HfIn<sub>4</sub>Pd<sub>5</sub> [No. 123], (110) surface plane, thickness t = 9.4 Å by HSE06 (remark: doubtful) -> density of states within about 0.2 eV of the Fermi energy 0.301 states/eV per atom